Computed values

Crystal & Case & Functional & Remark & Result \\
\hline
amorphous In-Zn-O with In:Zn = 5:1 & In atom (neighbours O at 2.15, 2.23, 2.33, 2.34, 2.51 and 2.56 Å; H at 1.73 Å; nearest metal Zn at 3.29 Å; 1.73 Å from the defect) at an O vacancy with one H 2.8 Å away (charge -1; as H on metal; the missing O was bonded to 3 In; the metals nearest to the vacant site are In at 1.5 Å, In at 1.9 Å, In at 2.3 Å, In at 2.8 Å and In at 3.4 Å) & DFT-r2SCAN & such values missed their lab check, which had only other elements; a learned potential made the glass; metals trap two of the electrons, and in HSE06 such forms are almost never as stable as charge +1 & ¹¹⁵In quadrupolar coupling constant C_Q -427 MHz; EFG asymmetry parameter η 0.28 \\
amorphous In-Ga-O with In:Ga = 2:1 & In atom (bonded to 5 O at 2.04 to 2.18 Å), no defects, quench #7 & LAK on r²SCAN geometries & such values missed their lab check, which had only other elements; a learned potential made the glass; the sign means little, as η is near 1 & ¹¹⁵In quadrupolar coupling constant C_Q 169 MHz \\